Relaxed structures from a DFT study of AlH adsorbed on Al-terminated Ni2Al3(10-11)

They can include metastable forms and reference structures, such as a clean host or a free molecule. Learned potentials proposed many of the starting structures, and made any amorphous part.

A slab (Al61HNi30), relaxed in rev-vdW-DF2 with the first 50 atoms held:
92
Lattice="11.7163 0 0 -5.5533 10.3166 0 0 0 25" pbc="T T F"
Al 5.361 1.13 6
Al 1.908 3.193 6
Al -1.546 5.256 6
Al 6.716 7.32 6
Al 3.262 9.383 6
Al 2.685 0.572 6.107
Al 8.154 1.882 6.054
Al -0.769 2.635 6.107
Al 4.7 3.946 6.054
Al 7.493 4.698 6.107
Al 1.246 6.009 6.054
Al 4.039 6.762 6.107
Al -2.208 8.072 6.054
Al 0.585 8.825 6.107
Al 6.055 10.136 6.054
Ni 9.837 0.777 7.418
Ni 6.383 2.841 7.418
Ni 2.929 4.904 7.418
Ni -0.524 6.967 7.418
Ni -3.978 9.031 7.418
Ni 7.162 0.221 7.528
Ni 3.708 2.284 7.528
Ni 0.254 4.348 7.528
Ni -3.2 6.411 7.528
Ni 5.063 8.474 7.528
Al 2.598 0.427 8.839
Al -0.856 2.49 8.839
Al 7.407 4.553 8.839
Al 3.953 6.617 8.839
Al 0.499 8.68 8.839
Al 5.391 1.179 8.892
Al 8.184 1.932 8.946
Al 1.937 3.243 8.892
Al 4.73 3.995 8.946
Al -1.517 5.306 8.892
Al 1.276 6.059 8.946
Al 6.746 7.369 8.892
Al -2.178 8.122 8.946
Al 3.292 9.433 8.892
Al 6.085 10.185 8.946
Ni 7.074 0.074 10.257
Ni 3.62 2.138 10.257
Ni 0.166 4.201 10.257
Ni -3.287 6.264 10.257
Ni 4.975 8.328 10.257
Ni 0.945 1.582 10.366
Ni 9.207 3.645 10.366
Ni 5.753 5.708 10.366
Ni 2.299 7.771 10.366
Ni -1.155 9.835 10.366
Al 8.115 1.79 11.635
Al 4.646 3.861 11.636
Al 1.198 5.921 11.636
Al -2.271 7.994 11.635
Al 2.61 0.446 11.704
Al -0.844 2.51 11.704
Al 7.415 4.566 11.697
Al 0.506 8.693 11.697
Al 5.993 10.031 11.69
Al 5.42 1.221 11.759
Al 1.958 3.277 11.766
Al -1.494 5.351 11.759
Al 3.986 6.673 11.762
Al 6.766 7.398 11.812
Al 3.307 9.463 11.812
Ni 9.902 0.866 13.226
Ni 0.84 1.407 13.199
Ni 9.091 3.475 13.18
Ni 5.635 5.518 13.16
Ni 2.187 7.578 13.16
Ni -3.931 9.13 13.227
Ni -1.249 9.651 13.18
Ni 6.446 2.909 13.257
Ni 2.967 4.966 13.26
Ni -0.494 7.054 13.256
Al 8.027 1.601 14.412
Al 4.556 3.675 14.416
Al 7.506 4.771 14.449
Al 1.076 5.753 14.416
Al -2.394 7.826 14.412
Al 0.643 8.87 14.449
Al 2.728 0.614 14.467
Al 5.368 1.101 14.452
Al -0.752 2.693 14.467
Al 1.893 3.17 14.469
Al -1.574 5.249 14.453
Al 3.992 6.682 14.599
Al 6.683 7.312 14.565
Al 3.27 9.351 14.566
Al 5.977 10.005 14.59
Al 4.977 8.332 16.347
H 5.006 8.379 17.941

A slab (Al61HNi30), relaxed in rev-vdW-DF2 with the first 50 atoms held:
92
Lattice="11.7163 0 0 -5.5533 10.3166 0 0 0 25" pbc="T T F"
Al 5.361 1.13 6
Al 1.908 3.193 6
Al -1.546 5.256 6
Al 6.716 7.32 6
Al 3.262 9.383 6
Al 2.685 0.572 6.107
Al 8.154 1.882 6.054
Al -0.769 2.635 6.107
Al 4.7 3.946 6.054
Al 7.493 4.698 6.107
Al 1.246 6.009 6.054
Al 4.039 6.762 6.107
Al -2.208 8.072 6.054
Al 0.585 8.825 6.107
Al 6.055 10.136 6.054
Ni 9.837 0.777 7.418
Ni 6.383 2.841 7.418
Ni 2.929 4.904 7.418
Ni -0.524 6.967 7.418
Ni -3.978 9.031 7.418
Ni 7.162 0.221 7.528
Ni 3.708 2.284 7.528
Ni 0.254 4.348 7.528
Ni -3.2 6.411 7.528
Ni 5.063 8.474 7.528
Al 2.598 0.427 8.839
Al -0.856 2.49 8.839
Al 7.407 4.553 8.839
Al 3.953 6.617 8.839
Al 0.499 8.68 8.839
Al 5.391 1.179 8.892
Al 8.184 1.932 8.946
Al 1.937 3.243 8.892
Al 4.73 3.995 8.946
Al -1.517 5.306 8.892
Al 1.276 6.059 8.946
Al 6.746 7.369 8.892
Al -2.178 8.122 8.946
Al 3.292 9.433 8.892
Al 6.085 10.185 8.946
Ni 7.074 0.074 10.257
Ni 3.62 2.138 10.257
Ni 0.166 4.201 10.257
Ni -3.287 6.264 10.257
Ni 4.975 8.328 10.257
Ni 0.945 1.582 10.366
Ni 9.207 3.645 10.366
Ni 5.753 5.708 10.366
Ni 2.299 7.771 10.366
Ni -1.155 9.835 10.366
Al 8.101 1.805 11.635
Al -2.241 7.983 11.634
Al 2.614 0.443 11.708
Al -0.845 2.513 11.714
Al 4.623 3.865 11.663
Al 7.419 4.573 11.708
Al 1.198 5.909 11.673
Al 6.79 7.412 11.749
Al 0.512 8.694 11.705
Al 6.003 10.05 11.653
Al 5.413 1.217 11.775
Al 1.956 3.277 11.797
Al -1.496 5.345 11.769
Al 3.979 6.663 11.759
Al 3.308 9.486 11.759
Ni 0.842 1.4 13.205
Ni 9.084 3.448 13.194
Ni 2.952 4.989 13.24
Ni 5.66 5.538 13.153
Ni 2.201 7.602 13.174
Ni -1.262 9.636 13.185
Ni 9.892 0.865 13.272
Ni 6.429 2.929 13.274
Ni -0.462 7.046 13.271
Ni -3.921 9.113 13.258
Al 7.961 1.557 14.4
Al 6.652 7.327 14.435
Al -2.385 7.76 14.402
Al 0.65 8.917 14.446
Al 3.312 9.316 14.446
Al 5.923 9.899 14.447
Al 2.729 0.619 14.467
Al 5.3 1.14 14.475
Al -0.722 2.715 14.468
Al 1.917 3.168 14.541
Al 4.591 3.762 14.497
Al 7.543 4.794 14.452
Al -1.52 5.215 14.464
Al 1.127 5.85 14.566
Al 4.04 6.71 14.63
H 1.478 5.811 16.284
Al 3.013 4.929 16.355

A slab (Al61HNi30), relaxed in rev-vdW-DF2 with the first 50 atoms held:
92
Lattice="11.7163 0 0 -5.5533 10.3166 0 0 0 25" pbc="T T F"
Al 5.361 1.13 6
Al 1.908 3.193 6
Al -1.546 5.256 6
Al 6.716 7.32 6
Al 3.262 9.383 6
Al 2.685 0.572 6.107
Al 8.154 1.882 6.054
Al -0.769 2.635 6.107
Al 4.7 3.946 6.054
Al 7.493 4.698 6.107
Al 1.246 6.009 6.054
Al 4.039 6.762 6.107
Al -2.208 8.072 6.054
Al 0.585 8.825 6.107
Al 6.055 10.136 6.054
Ni 9.837 0.777 7.418
Ni 6.383 2.841 7.418
Ni 2.929 4.904 7.418
Ni -0.524 6.967 7.418
Ni -3.978 9.031 7.418
Ni 7.162 0.221 7.528
Ni 3.708 2.284 7.528
Ni 0.254 4.348 7.528
Ni -3.2 6.411 7.528
Ni 5.063 8.474 7.528
Al 2.598 0.427 8.839
Al -0.856 2.49 8.839
Al 7.407 4.553 8.839
Al 3.953 6.617 8.839
Al 0.499 8.68 8.839
Al 5.391 1.179 8.892
Al 8.184 1.932 8.946
Al 1.937 3.243 8.892
Al 4.73 3.995 8.946
Al -1.517 5.306 8.892
Al 1.276 6.059 8.946
Al 6.746 7.369 8.892
Al -2.178 8.122 8.946
Al 3.292 9.433 8.892
Al 6.085 10.185 8.946
Ni 7.074 0.074 10.257
Ni 3.62 2.138 10.257
Ni 0.166 4.201 10.257
Ni -3.287 6.264 10.257
Ni 4.975 8.328 10.257
Ni 0.945 1.582 10.366
Ni 9.207 3.645 10.366
Ni 5.753 5.708 10.366
Ni 2.299 7.771 10.366
Ni -1.155 9.835 10.366
Al 8.134 1.802 11.641
Al 4.651 3.863 11.648
Al 1.197 5.926 11.647
Al -2.269 8.017 11.641
Al 7.428 4.558 11.706
Al 3.973 6.651 11.733
Al 0.493 8.701 11.706
Al 5.984 10.018 11.683
Al 2.653 0.482 11.77
Al 5.445 1.221 11.763
Al -0.832 2.565 11.771
Al 1.957 3.277 11.784
Al -1.505 5.373 11.763
Al 6.784 7.395 11.758
Al 3.296 9.478 11.757
Ni 0.839 1.404 13.02
Ni 9.911 0.829 13.223
Ni 5.65 5.53 13.192
Ni 2.192 7.596 13.192
Ni -3.968 9.12 13.224
Ni 6.465 2.937 13.265
Ni 9.109 3.436 13.28
Ni 2.969 4.97 13.26
Ni -0.478 7.084 13.265
Ni -1.292 9.649 13.281
Al 7.966 1.494 14.382
Al 4.554 3.702 14.431
Al 7.575 4.872 14.429
Al 1.101 5.765 14.431
Al 6.55 7.431 14.435
Al -2.461 7.721 14.382
Al 0.7 8.98 14.429
Al 3.438 9.29 14.434
Al 5.264 1.169 14.454
Al 1.87 3.131 14.492
Al -1.466 5.189 14.454
Al 4.01 6.712 14.528
Al 2.581 0.529 14.66
Al -0.758 2.523 14.661
Al 6.06 10.145 14.73
Al 0.908 1.523 16.512
H 1.083 1.811 18.08

A slab (Al61HNi30), relaxed in rev-vdW-DF2 with the first 50 atoms held:
92
Lattice="11.7163 0 0 -5.5533 10.3166 0 0 0 25" pbc="T T F"
Al 5.361 1.13 6
Al 1.908 3.193 6
Al -1.546 5.256 6
Al 6.716 7.32 6
Al 3.262 9.383 6
Al 2.685 0.572 6.107
Al 8.154 1.882 6.054
Al -0.769 2.635 6.107
Al 4.7 3.946 6.054
Al 7.493 4.698 6.107
Al 1.246 6.009 6.054
Al 4.039 6.762 6.107
Al -2.208 8.072 6.054
Al 0.585 8.825 6.107
Al 6.055 10.136 6.054
Ni 9.837 0.777 7.418
Ni 6.383 2.841 7.418
Ni 2.929 4.904 7.418
Ni -0.524 6.967 7.418
Ni -3.978 9.031 7.418
Ni 7.162 0.221 7.528
Ni 3.708 2.284 7.528
Ni 0.254 4.348 7.528
Ni -3.2 6.411 7.528
Ni 5.063 8.474 7.528
Al 2.598 0.427 8.839
Al -0.856 2.49 8.839
Al 7.407 4.553 8.839
Al 3.953 6.617 8.839
Al 0.499 8.68 8.839
Al 5.391 1.179 8.892
Al 8.184 1.932 8.946
Al 1.937 3.243 8.892
Al 4.73 3.995 8.946
Al -1.517 5.306 8.892
Al 1.276 6.059 8.946
Al 6.746 7.369 8.892
Al -2.178 8.122 8.946
Al 3.292 9.433 8.892
Al 6.085 10.185 8.946
Ni 7.074 0.074 10.257
Ni 3.62 2.138 10.257
Ni 0.166 4.201 10.257
Ni -3.287 6.264 10.257
Ni 4.975 8.328 10.257
Ni 0.945 1.582 10.366
Ni 9.207 3.645 10.366
Ni 5.753 5.708 10.366
Ni 2.299 7.771 10.366
Ni -1.155 9.835 10.366
Al 8.097 1.804 11.634
Al -2.248 7.985 11.634
Al 2.616 0.449 11.715
Al -0.845 2.517 11.714
Al 4.628 3.845 11.706
Al 7.413 4.564 11.693
Al 1.192 5.897 11.706
Al 3.962 6.633 11.723
Al 0.506 8.69 11.693
Al 6.004 10.05 11.652
Al 5.422 1.215 11.773
Al 1.963 3.285 11.774
Al -1.501 5.35 11.774
Al 6.778 7.409 11.759
Al 3.312 9.48 11.759
Ni 5.667 5.558 13.149
Ni 2.207 7.624 13.149
Ni 0.843 1.412 13.203
Ni 9.087 3.452 13.181
Ni 2.969 4.97 13.248
Ni -1.267 9.638 13.181
Ni 9.877 0.861 13.262
Ni 6.418 2.955 13.286
Ni -0.439 7.051 13.285
Ni -3.923 9.105 13.263
Al 7.936 1.567 14.393
Al 7.589 4.824 14.427
Al 6.652 7.334 14.447
Al -2.382 7.73 14.393
Al 0.65 8.968 14.427
Al 3.305 9.334 14.447
Al 5.926 9.921 14.447
Al 2.704 0.592 14.479
Al 5.236 1.203 14.47
Al -0.76 2.662 14.479
Al 1.903 3.183 14.523
Al -1.423 5.181 14.471
Al 4.034 6.752 14.548
Al 4.675 3.886 14.647
Al 1.206 5.957 14.645
H 2.045 3.42 16.284
Al 2.945 4.927 16.35

A slab (Al61HNi30), relaxed in rev-vdW-DF2 with the first 50 atoms held:
92
Lattice="11.7163 0 0 -5.5533 10.3166 0 0 0 25" pbc="T T F"
Al 5.361 1.13 6
Al 1.908 3.193 6
Al -1.546 5.256 6
Al 6.716 7.32 6
Al 3.262 9.383 6
Al 2.685 0.572 6.107
Al 8.154 1.882 6.054
Al -0.769 2.635 6.107
Al 4.7 3.946 6.054
Al 7.493 4.698 6.107
Al 1.246 6.009 6.054
Al 4.039 6.762 6.107
Al -2.208 8.072 6.054
Al 0.585 8.825 6.107
Al 6.055 10.136 6.054
Ni 9.837 0.777 7.418
Ni 6.383 2.841 7.418
Ni 2.929 4.904 7.418
Ni -0.524 6.967 7.418
Ni -3.978 9.031 7.418
Ni 7.162 0.221 7.528
Ni 3.708 2.284 7.528
Ni 0.254 4.348 7.528
Ni -3.2 6.411 7.528
Ni 5.063 8.474 7.528
Al 2.598 0.427 8.839
Al -0.856 2.49 8.839
Al 7.407 4.553 8.839
Al 3.953 6.617 8.839
Al 0.499 8.68 8.839
Al 5.391 1.179 8.892
Al 8.184 1.932 8.946
Al 1.937 3.243 8.892
Al 4.73 3.995 8.946
Al -1.517 5.306 8.892
Al 1.276 6.059 8.946
Al 6.746 7.369 8.892
Al -2.178 8.122 8.946
Al 3.292 9.433 8.892
Al 6.085 10.185 8.946
Ni 7.074 0.074 10.257
Ni 3.62 2.138 10.257
Ni 0.166 4.201 10.257
Ni -3.287 6.264 10.257
Ni 4.975 8.328 10.257
Ni 0.945 1.582 10.366
Ni 9.207 3.645 10.366
Ni 5.753 5.708 10.366
Ni 2.299 7.771 10.366
Ni -1.155 9.835 10.366
Al 8.114 1.792 11.638
Al 4.65 3.856 11.643
Al 1.191 5.922 11.643
Al -2.269 7.994 11.638
Al 2.609 0.445 11.708
Al -0.845 2.508 11.708
Al 7.417 4.566 11.7
Al 3.967 6.64 11.708
Al 0.505 8.695 11.7
Al 5.997 10.038 11.673
Al 5.42 1.216 11.767
Al 1.958 3.277 11.77
Al -1.498 5.349 11.767
Al 6.772 7.398 11.8
Al 3.305 9.47 11.8
Ni 9.9 0.866 13.247
Ni 0.835 1.398 13.211
Ni 9.09 3.474 13.182
Ni 5.64 5.521 13.171
Ni 2.187 7.583 13.17
Ni -3.929 9.128 13.247
Ni -1.249 9.651 13.182
Ni 6.443 2.912 13.265
Ni 2.973 4.977 13.276
Ni -0.489 7.053 13.265
Al 8.014 1.595 14.408
Al 4.553 3.672 14.421
Al 7.521 4.781 14.448
Al 1.076 5.749 14.421
Al -2.393 7.814 14.408
Al 0.645 8.889 14.448
Al 2.728 0.615 14.468
Al 5.36 1.102 14.466
Al -0.752 2.694 14.468
Al 1.893 3.169 14.475
Al -1.57 5.242 14.466
Al 4.053 6.786 14.47
Al 6.679 7.319 14.544
Al 3.279 9.348 14.543
Al 5.946 9.953 14.55
H 5.841 9.783 16.332
Al 4.953 8.284 16.45
